orthorhombic SrCaHgP2 [Cmc21], (010) surface, film thickness 8.3 Å
functional: r²SCAN
computed band gap: 0.80 eV

monoclinic Te3Se4 [C2/m], neutral selenium-site vacancy (3-fold site), 35-atom host supercell
functional: rVV10
remark: doubtful: the cells may differ in a second way, such as a distortion that only some of them made, so their differences needn't come from the stated change
mean density of states in a window of roughly ±0.4 eV centred on E_F: 0.398 states/eV per atom